Compound; Method; net atomic charge of Ir in the product from Hirshfeld population analysis [e]
the gas-phase oxidative addition IrH(PF3)3 + CH3CH2I → IrH(C2H5)I(PF3)3; ωB97X-D3(BJ); -0.08
gas-phase oxidative-addition pathway from IrCl3 + HI to IrHCl3I; ωB97X-D3(BJ); 0.21